Computed values

CsHgSbSe3 (Cmc21), -1% biaxial strain in the (100) plane by PET-OMat-S (machine-learned potential) => strain energy E_s 0.568 meV per atom, average in-plane stress (σ_xx + σ_yy)/2 (tensile > 0) -0.273 GPa
RuPt (P4/mmm, #123) by PBE => average volume per atom 14.7 Å³/atom
Pt2GeSi (Pmn21, #31), under biaxial strain of +2% in the (010) plane by PBEsol => average volume per atom 15.8 Å³/atom
Si2ZrO6 (Immm, #71) by PBEsol => ΔH_f -2.32 eV atom⁻¹
B27 titanium monosilicide, uniaxial [001] strain of +2% by MACE-MPA-0 (machine-learned potential) => average volume per atom 14.9 Å³/atom
MnNiP (P-62m, #189), under biaxial strain of +0.8% in the (11-20) plane by PBEsol => average volume per atom 11.0 Å³/atom
Nb3TiO8 (P2/m, #10) by PBEsol => shortest Nb–neighbor distance in the first coordination shell 2.007 Å, distance from Nb to its farthest first-shell neighbor 2.061 Å
Co3Cu3Sn2 (R3m, #160) by RPBE => DOS near E_F (about ±0.2 eV) 0.717 states/eV per atom, spin polarization near the Fermi level -40.17 %, largest on-site spin moment 1.469 μB
VPtSe2Te2 (P2/m, #10) by PBE+D3(BJ) => DOS near E_F (about ±0.2 eV) 0.458 states/eV per atom, spin polarization near the Fermi level 49.56 %, largest on-site spin moment 1.465 μB
Nb2CN (R-3m, #166), under biaxial strain of +1% in the (10-10) plane by PBEsol => average volume per atom 11.0 Å³/atom
HfSSe, sheet, +1% biaxial strain in its plane by PBEsol => theoretical bandgap energy 0.69 eV
WSeTe, atomically thin sheet by HSE06 (remark: doubtful) => ionisation energy 5.66 eV
Ga3AlN3P (P3m1, #156), applied [0001]–[1-100] shear of +4.5% by LDA => DOS near E_F (about ±0.2 eV) 0.056 states/eV per atom, strain energy E_s 5.320 meV per atom, shear stress τ 2.894 GPa
Mn2CoSb (F-43m) by LDA => average volume per atom 12.6 Å³/atom
In2NiSn (P4/mmm) by PET-OMat-S (machine-learned potential) => B_0 58 GPa
AlCl3 (aluminum trichloride) (C2/m, #12), +1% axial strain along [010] at fixed cross-section by GW (G0W0 from PBE) => theoretical E_g (direct) 7.940 eV